Compound & Space group & Case & Theory & Result \\
\hline
NbRuMo$_{4}$ & No. 156 & - & optB86b-vdW & N(E) within ~0.2 eV of E$_{F}$ 0.809 states/eV per atom \\
Ti2Mg & Cmcm & - & DFT (PBEsol) & N(E) within ~0.2 eV of E$_{F}$ 1.201 states/eV per atom \\
AlZn3 & R-3m & +3% biaxial strain in the (0001) plane & DFT (PBEsol) & N(E) within ~0.2 eV of E$_{F}$ 0.281 states/eV per atom \\
fluorite-type PtSn$_{2}$ & - & - & r2SCAN meta-GGA & N(E) within ~0.2 eV of E$_{F}$ 0.306 states/eV per atom; ⟨v$_{F}$⟩ 9.574 10⁵ m/s \\
HfNiCuIn & F-43m & -3% biaxial strain in the (001) plane & HSE06 hybrid DFT & N(E) within ~0.2 eV of E$_{F}$ 0.296 states/eV per atom; ⟨v$_{F}$⟩ 5.382 10⁵ m/s; E(ε) − E(0) 15.03 meV atom⁻¹; mean in-plane stress (negative in compression) -4.884 GPa \\
AuSn$_{2}$In & No. 119 & at the lattice parameters of AuAg$_{2}$In & r2SCAN meta-GGA & N(E) within ~0.2 eV of E$_{F}$ 0.329 states/eV per atom; intraband plasma frequency ω$_{p}$ (isotropic average) 9.810 eV; free-carrier plasma energy in the ab plane 9.699 eV; c-axis unscreened plasma energy 10.03 eV; orientationally averaged ρλ figure of merit 7.621 10⁻¹⁶ Ω m²; resistivity–mean free path product in the basal plane 7.776 10⁻¹⁶ Ω m² \\
Bi2O2Te & I4/mmm & +1.6% biaxial strain in the (001) plane & DFT (PBEsol) & N(E) within ~0.2 eV of E$_{F}$ 0.059 states/eV per atom; E(ε) − E(0) 5.317 meV atom⁻¹; mean in-plane stress (negative in compression) 2.634 GPa \\
Sc$_{2}$RuAgC & No. 123 & - & LAK & N(E) within ~0.2 eV of E$_{F}$ 0.578 states/eV per atom \\